{"formula": "gaseous Fe(C6H6)(C4H6)⁺", "case": "doublet, cation of: (benzene)(butadiene)iron", "xc": "r²SCAN-D4//ωB97X-D3(BJ)", "electronic energy of the quartet relative to the doublet [eV]": 0.70}
{"formula": "gaseous Ru(CO)(tBu-dad)⁻", "case": "doublet, anion of: carbonyl(1,4-di-tert-butyl-1,4-diazabutadiene)ruthenium", "xc": "r²SCAN-D4//ωB97X-D3(BJ)", "electronic energy of the quartet relative to the doublet [eV]": 0.12}